With PBEsol, we obtain for ScInGa₂O₆ (space group P3̄m1) (biaxially strained by -1% in the (0001) plane) a strain component in the direction normal to (0001) of 1.034 %.

With PBEsol, we obtain for rock-salt RbH (space group Fm3̄m) an average ε_∞ of 2.956.